Simulation summary

With LAK on r2SCAN geometries, we obtain for an In atom (bonded to 6 O; 2.90 Å from the defect) at interstitial H (charge +1; as a hydroxyl; nearest metals Ga at 2.3 Å, In at 2.8 Å, In at 2.9 Å, In at 3.2 Å and In at 3.3 Å) in amorphous InGaZnO4 of low density (5.53 g/cm³) (remark: such values missed their lab check, which had only other elements; a learned potential made the glass) a QCC C_Q for In-115 of -95 MHz.